At the WC level, Ge7SiSn4 [P3m1] (-3% isotropic strain within the (0001) plane) shows a DOS near EF (about ±0.4 eV) of 0.186 states/eV per atom.